With DFT-PBE, we obtain for Hf3BC2 in I4/mmm (at 8 GPa) a volume of 12.6 Å³ per atom.

Calculations on rhombohedral GeO8Ti3 in R3m with MACE-MPA-0 (machine-learned potential) yield a volume of 24.0 Å³ per atom.